Computed values

HSE06 hybrid DFT run on VOCl, two-dimensional (2D) nanosheet, +4.8% biaxial strain in its plane finished: calculated band gap = 2.57 eV
v2-sregTM run on In5Te6 (space group #12), -4.5% biaxial strain in the (010) plane, other dimensions held finished: density of states within about 0.4 eV of the Fermi level = 0.274 states/eV per atom
r2SCAN meta-GGA run on Zr2Si3C2Ge3 (space group R3m) finished: energy of formation = 0.18 eV per atom
r2SCAN+D3(BJ) run on C6H6Te6 (space group #14) finished: energy of formation = 0.30 eV per atom